DFT results

formula & space group & functional & computed widest band gap in the vicinity of the Fermi level [eV] & computed E_LUMO − E_HOMO [eV] \\
\hline
triclinic Ga3AlP2As2 & P1, #1 & HSE06 & 2.063 & 2.063 \\